| formula | symmetry | case | method | electron band mass [m0] |
|---|---|---|---|---|
| GeH3Cl | Cmc21 | +2% biaxial strain in the (001) plane, other dimensions held | HLE17 | 0.79 |